Calculated properties

Q: What does r²SCAN+rVV10 give for a surface O atom (bonded to H and Hf, and to Sn of the adsorbate; level with the adsorbate-free surface's top heavy atom; one of 2 alike) beside intact adsorbed SnCl4 on a-HfO₂ with OH coverage of 6.7 nm⁻² (0.84 nm⁻² coverage) (remark: one small patch, and a learned potential made the glass)?
A: The bond length O-H is 0.97 Å, the bond length O-Hf is 2.15 Å and the bond length O-Sn (to the adsorbate) is 2.13 Å.

Task: estimate the transition-state theory on r²SCAN+rVV10 result for the reaction Si-H + NH3 → Si-NH2 + H2 of one molecule with one Si-H bond in amorphous silicon nitride with excess silicon and 13 at.% incorporated H (SiN:H, simulated as Si₅₂N₅₆H₁₆) (at one 1.48 Å bond picked as typical, with the attacked Si bonded to H at 1.48, N at 1.75, N at 1.76 and Si at 2.25 Å, and the leaving H to 1 Si) (remark: not checked against measurements; the glass is a bond-switching model; no tunnelling or back reaction).
Answer: log10 of the prefactor in s⁻¹ (including the zero-point term, 25 °C) 14.4, log10 of the rate constant in s⁻¹ (once the molecule is beside the bond, 400 °C) 0.1, log10 of the rate per bond in s⁻¹ (in equilibrium with the gas at 1 bar, 400 °C) -5.1, log10 of the prefactor in s⁻¹ (including the zero-point term, 400 °C) 13.0, log10 of the rate constant in s⁻¹ (once the molecule is beside the bond, 900 °C) 5.1 and log10 of the rate per bond in s⁻¹ (in equilibrium with the gas at 1 bar, 900 °C) -0.9

Q: What does r²SCAN with HSE06 band edges give for Mn_Al in Al3 N4 Y1 (space group Cm) (ordered alloy, Wyckoff position 2a, coordinated by 4 N at an average distance of 1.95 Å) (remark: such peaks were too low in GaN; this method missed its lab check on levels)?
A: The emission peak if radiative (hole capture at charge -1) is 1.40 eV.

Task: estimate the LAK on r²SCAN geometries result for rhombohedral (R3m) InGaZnO₄ in which 4% of the In is replaced by Ti ([Ti] = 4.9×10²⁰ cm⁻³) (crystalline, Ga and Zn in distinct layers, ordered neutral dopants, lattice constants fixed at pristine r2SCAN values, SOC neglected) (remark: the same calculation in HSE06 missed its lab check; the mass is rough, as the band is strongly mixed).
Answer: optical effective mass of the electrons 0.509 m_e and unscreened plasma energy 1.15 eV

Task: estimate the HSE06 hybrid DFT result for P on In's site near the interface of Al2O3 on In-terminated InP(001) (0.4 Å into the InP from interface 1, the upper cation-terminated (001) face of InP against Al2O3, at a site bonded to 3 O + 2 P) (remark: one site in one model; includes a wider rearrangement of the stack; a charge may be bound only by the small cell; this method missed its lab check).
Answer: transition level above valence band of InP (+2/0) 1.15 eV, transition level below conduction band of InP (+2/0) 0.18 eV, transition level above valence band of amorphous Al2O3 (+2/0) 2.86 eV and transition level below conduction band of amorphous Al2O3 (+2/0) 2.57 eV

Q: What does HISS give for C substituting for O near the a-SiO₂/a-InGaZnO₄ interface (distance from interface 1 into the amorphous InGaZnO₄: 4.0 Å) (remark: one site in one model; a metastable level in HSE06; the glass itself may hold the carrier; includes a wider rearrangement of the stack; an unsure charge correction; the same calculation in HSE06 missed its lab check)?
A: The transition level above valence band of amorphous InGaZnO4 (+5/+4) is 0.75 eV.

Task: estimate the LAK on r²SCAN geometries result for an In atom (bonded to 6 O; 3.15 Å from the defect) at interstitial H (charge -1; as H on metal; nearest metals In at 1.8 Å, In at 1.9 Å, In at 3.1 Å, In at 3.3 Å and Ga at 3.4 Å) in amorphous InGaZnO_x (In/Ga/Zn molar ratio 3/1/1) (remark: such values missed their lab check, which had only other elements; a learned potential made the glass; usually not the lowest form at this charge).
Answer: quadrupole coupling C_Q of ¹¹⁵In -245 MHz

Q: What does ωB97X-D3(BJ) give for the transition state of the gas-phase abstraction Rh(MeCp)(chd) + F → Rh(cyclo[CH2CHCHCHCHCH])(MeCp) + HF (doublet path; chd: 1,3-cyclohexadiene)?
A: The magnitude of the imaginary frequency is 1312 cm-1, the Rh-F distance (additional bond between the two reactants) is 2.21 Å, the Rh-F Mayer bond order (additional bond between the two reactants) is 0.30, the total Hirshfeld charge on the first reactant's atoms is 0.25 e and the net spin population on the first reactant's atoms is 0.95.

Task: estimate the optB88-vdW on rev-vdW-DF2 geometries result for an ordered monolayer of the amine C10H6F17N (R-NH2 → RNH2*, R = 1H,1H,2H,2H-perfluorodecyl) on ZrO₂(001) (monoclinic, clean surface) (molecules packed at 3.73 per nm², 1 to a cell) (remark: not checked against measurements; the surface may rebuild to a lower form).
Answer: reaction energy per molecule (from the uncoated surface and the gas, negative if favourable) -2.56 eV

Q: What does HSE06 on r²SCAN geometries give for an H atom (neighbours Zn at 1.66 Å (which has 3 O), In at 2.03 Å (5 O), In at 2.20 Å (5 O); nearest O at 2.76 and 2.79 Å) at an O vacancy holding one H (charge +1; as H on metal; the missing O was bonded to 2 In and 2 Zn; nearest metals Zn at 1.8 Å, In at 2.2 Å, In at 2.2 Å, Zn at 2.9 Å and Zn at 3.5 Å) in amorphous InGaZnO_x (In/Ga/Zn molar ratio 5/1/3) (remark: such values missed their lab check, which had only other elements; a learned potential made the glass)?
A: The quadrupole coupling C_Q of ²H is 0.052 MHz and the field-gradient asymmetry η is 0.66.

Task: estimate the HSE06 on r²SCAN geometries result for a Ga atom (bonded to 4 O at 1.81 to 1.92 Å) in amorphous indium gallium oxide with an atomic In:Ga ratio of 1:5 (undefected host, quenched structure no. 8) (remark: such values missed their lab check; a learned potential made the glass).
Answer: quadrupole coupling C_Q of ⁷¹Ga 21.8 MHz

Q: What does r2SCAN meta-GGA give for Gd_Ce in ceria (cerium dioxide)?
A: The unpaired electrons outside 4f shells (charge +2) is 1, the unpaired electrons outside 4f shells (charge +1) is 0.0 and the unpaired electrons outside 4f shells (charge -1) is 0.0.

Task: estimate the HSE06 hybrid DFT result for interstitial O near the interface of amorphous Hf0.5Zr0.5O2 on amorphous SiO2 (1.2 Å into the amorphous Hf0.5Zr0.5O2 from interface 1, bonded to 3 Zr at charge +1, bonded to 3 Zr at charge -2) (remark: one site in one model; shallow levels aren't counted; includes a wider rearrangement of the stack; the defect moves or rebonds away from this site).
Answer: stable charge with the Fermi level at the VBM of amorphous Hf0.5Zr0.5O2 1 e and stable charge with the Fermi level at the CBM of amorphous Hf0.5Zr0.5O2 -2 e

Task: estimate the rev-vdW-DF2//r²SCAN+rVV10 result for the reaction Al(dmae)2* + F* + Hdmae(g) → Al(dmae)3* + HF(g) (dmae = 2-dimethylaminoethoxide) at a top Al atom (originally bonded to 3 O and 3 F) on fluorinated α-Al2O3(0001), with 15.3 F per nm² (1.37 nm² cell) (remark: not checked against measurements; a state may be metastable; crowded by its periodic images).
Answer: reaction energy of the ligand's uptake 0.65 eV

Task: estimate the PBE0-D3(BJ) on r²SCAN+rVV10 geometries result for the reaction Ta-N + HBr → Ta-Br + H-N of one molecule with one Ta-N bond in Ta₃N₅ (amorphous) (attack at the Ta of one TaN6 unit, on a typical 2.12 Å bond whose leaving N is shared by 4 Ta at 88°, 99° and 171° to it) (remark: not checked against measurements; a learned potential made the glass; other bonds change too; the search is unsure in glasses with a metal).
Answer: energy of the molecule beside the bond before it reacts (relative to the free gas and the empty glass) 3.18 eV

Task: estimate the LAK on r²SCAN geometries result for an O atom (bonded to 1 In and 2 Ga; 3.90 Å from the defect) at interstitial H (charge +1; as a hydroxyl; nearest metals Ga at 2.4 Å, Zn at 2.5 Å, Ga at 2.7 Å, Zn at 2.8 Å and In at 2.9 Å) in amorphous InGaZnO_x (In/Ga/Zn molar ratio 1/1/2) (remark: such values missed their lab check; a learned potential made the glass).
Answer: quadrupole coupling C_Q of ¹⁷O 5.92 MHz